{"compound": "scandium monobromide (ScBr)", "space_group": "R3̄m, no. 166", "system": "ISPIN = 1", "method": "r2SCAN+D4", "volumetric mass density [g/cm^3]": 3.92, "DOS at EF [per eV per atom]": 2.175}